a-Ga-Zn-O (cation ratio Ga:Zn = 5:1), O atom (bonded to 3 Ga; 3.95 Å from the defect) at an O vacancy (charge +2; the missing O was bonded to 2 Ga and 2 Zn; nearest metals Ga at 2.2 Å, Ga at 2.4 Å, Zn at 2.5 Å, Zn at 2.7 Å and Ga at 3.0 Å) by HSE06 on r2SCAN geometries (remark: such values missed their lab check; a learned potential made the glass; includes a lasting rearrangement of the glass) -> ¹⁷O quadrupolar coupling constant C_Q 5.08 MHz
tetragonal Ni12P5, r2SCAN structure by HSE06 -> ballistic conductance per unit area across the (001) plane 0.514 ×10¹⁵ S/m², ballistic conductance per unit area across the (100) plane 0.389 ×10¹⁵ S/m², ballistic conductance per unit area across the (110) plane 0.376 ×10¹⁵ S/m², ballistic conductance per unit area across the (101) plane 0.510 ×10¹⁵ S/m², ballistic conductance per unit area across the (111) plane 0.498 ×10¹⁵ S/m²
elementary step RuCl2(CO)2* → RuCl2(CO)* + CO* on Ru(0001) at an O precoverage of 9.8 nm⁻², 1.02 nm² cell by optB88-vdW//rev-vdW-DF2 (remark: the same calculation in rev-vdW-DF2 missed its lab check on clean surfaces' barriers; the barrier may be too high, as the path starts above the reactants' lowest state) -> E_a from the adsorbed reactant 1.01 eV, ΔE_TS relative to the clean surface (gas-phase reference for both) 2.83 eV
Sn-doped, O-deficient polar orthorhombic Pca2_1 Hf0.5Zr0.5O2 with Sn on 6.25% of cation sites and uncompensated vacancies on 3.12% of O sites, stress-free, one quasi-random Hf15Zr15Sn2O62 cell, uniform polarization reversal with the polar and spacer layers swapping roles by LDA (remark: not checked against measurements) -> polarisation switching barrier 64.7 meV per formula unit, end-point energy difference of the switching path (final minus initial) at fixed dopant arrangement 44.9 meV per formula unit, ½ΔP on switching, c-axis component 51.9 μC/cm2
vacancy of Se beside a vacancy of Se across the layer in free-standing monolayer SnSe (puckered) by dielectric-dependent range-separated hybrid r2SCAN (remark: an unsure charge correction; such values missed their lab check) -> transition level (2+/0) above E_v 0.65 eV, transition level (2+/0) below E_c 1.54 eV, ε(+2/0) vs. vacuum -4.43 eV
wurtzite CdSe (P6_3mc), Cr substituting for Cd by DD-RSH-CAM (remark: spin-orbit coupling matters here, and is left out; less sure for a partly filled d or f shell; this method missed its lab check) -> donor level (1+/0) above E_v 0.22 eV, donor level (1+/0) below E_c 1.88 eV; vs expt.: CdSe (P63mc): defect level above the valence band = 0.64 eV (for Cr, single donor (0/+)), defect level above the valence band = 0.64 eV (for Cr, donor (0/+), substitutional on cation site)
AlCl3(ads) on surface-fluorinated wurtzite-structure ZnO(10-10) with 11.9 F per 100 Å², coverage 0.75 per nm², intact by HSE06-D3//r2SCAN+rVV10 (remark: not checked against measurements; counts from the monomer, though the vapour can be largely dimers; the surface is metastable, as it has a lower form; at best metastable, as a reacted form is lower in r2SCAN+rVV10; a bond of the surface opens) -> adsorption energy (negative if bound) -2.15 eV
monoclinic YAl3N4 (yttrium aluminum nitride) (Cm), Ru substituting for Al, an ordered alloy, on the 2a site with 4 N neighbours at a mean 1.95 Å by r2SCAN with HSE06 band edges (remark: less sure for a partly filled d or f shell; a charge may not be stable; the host's gap may be too narrow) -> double acceptor level (1-/2-) above E_v 3.49 eV, double acceptor level (1-/2-) below E_c 0.22 eV
InGaZnO4 (amorphous, low density, 5.24 g/cm³), O atom (bonded to 3 In and 1 Zn; 3.85 Å from the defect) at interstitial H (charge -1; as a hydroxyl; nearest metals Ga at 2.3 Å, Zn at 2.6 Å, Ga at 2.7 Å, Ga at 3.0 Å and In at 3.6 Å) by r²SCAN (remark: such values missed their lab check; a learned potential made the glass; metals trap two of the electrons, and in HSE06 such forms are almost never as stable as charge +1) -> ¹⁷O quadrupolar coupling constant C_Q 4.08 MHz, quadrupolar asymmetry 0.25
SiO2 on Si0.75Ge0.25(001) strained to Si, Si atom (bonded to 3 O at 1.63 to 1.65 Å and 1 Si at 2.41 Å; 1.5 Å from the defect's centre; 1.3 Å into the amorphous SiO2 from the interface) at an O vacancy (charge 0; 2.7 Å into the amorphous SiO2 from the interface) in a stack by PBEsol ΔSCF on HSE06 geometries (remark: atoms' shifts narrowly missed their lab check; one small model of the interface; the alloy is an ordered stand-in; the frozen core made Si's shifts 12% too large in test molecules) -> XPS binding-energy shift of Si 2p from the same atom's defect-free value -0.59 eV, Si 2p ΔBE, initial-state part (with defect minus without, same atom) -0.18 eV, screening part of the defect-induced Si 2p core-level shift (same atom, with vs. without the defect) -0.41 eV
O vacancy holding one H in amorphous In-Zn oxide (In:Zn = 1:3), charge +1, with H bonded to Zn at 1.64 Å, In at 1.95 Å, and 2.73 Å from the nearest O by r²SCAN (remark: a learned potential made the glass; this method's wavenumbers just missed their lab check) -> highest-frequency H vibrational mode (harmonic) 1687 cm^-1, Q_B(H) -0.46 e
hydroxylated monoclinic-phase HfO2 (-111), OH site density 2.3 per nm² terminal plus 2.3 per nm² bridging, reaction O-H* + SiMe3(NEt2) → O-SiMe3* + HNEt2 (first ligand exchange), 1.31 nm² cell by rev-vdW-DF2//r2SCAN+rVV10 (remark: r2SCAN+rVV10 missed its lab check on barriers; a lower path may exist) -> surface reaction barrier from the adsorbed reactant, E_act 0.82 eV, E_TS − E(separated reactants) -0.04 eV, reverse activation energy from the adsorbed products 0.94 eV, overall activation energy, largest rise from any state to a later one, with desorption included 0.82 eV
α-cristobalite SiO2(101) with 4.9 single silanols per nm², reaction O-H* + SiH(NMe2)3 → O-SiH(NMe2)2* + HNMe2 (first ligand exchange), 1.63 nm² cell by HSE06-D3(BJ)//r2SCAN+rVV10 (remark: r2SCAN+rVV10 missed its lab check on barriers) -> surface reaction barrier from the adsorbed reactant, E_act 0.51 eV, E_TS − E(separated reactants) -0.49 eV, reverse activation energy from the adsorbed products 1.04 eV, overall activation energy, largest rise from any state to a later one, with desorption included 0.51 eV
bare (111) face of Pt, one impact of a neutral 4 eV Xe atom, incident at 45° from the normal, on a line that passes 1.09 Å from Pt at the top and 1.00 Å from Pt at the top, slab at 0 K, depths below the host's highest atom, negative above it by r2SCAN molecular dynamics (remark: one trajectory, not a mean) -> distance from the impinging particle to its closest neighbor after 148.6 fs of simulation time 2.27 Å, distance from the impinging particle to its closest neighbor after 178.6 fs of simulation time 2.55 Å, distance from the impinging particle to its closest neighbor after 214.6 fs of simulation time 3.15 Å, distance from the impinging particle to its closest neighbor after 250.6 fs of simulation time 3.56 Å, distance from the impinging particle to its closest neighbor after 322.6 fs of simulation time 4.05 Å, distance from the impinging particle to its closest neighbor after 358.6 fs of simulation time 4.43 Å
AlF* + H* → Al* + HF* on the Mo(111) surface by harmonic transition-state theory on RPBE//rev-vdW-DF2 -> log10 of the site-normalized forward rate constant in s⁻¹ at unit coverages, 200 °C -7.3, log10 of the site-normalized forward rate constant in s⁻¹ at unit coverages, 300 °C -3.7, log10 of the site-normalized forward rate constant in s⁻¹ at unit coverages, 400 °C -1.1, log10 of the site-normalized backward rate constant in s⁻¹ at unit coverages, 300 °C 10.1
Si dangling bond with three O back bonds near the interface of SiO2 on 4H-SiC{0001} polar faces, 4.6 Å into the amorphous SiO2 from interface 1, the Si face, (0001), of 4H-SiC against SiO2, total charge 0, reaction: Si-Cl + H2O → Si-OH + HCl by RPBE (remark: one path at one site in one model; an end point may not be fully relaxed; the path dips below its end; the products have a lower arrangement; not checked against measurements) -> E_FS − E_IS 0.10 eV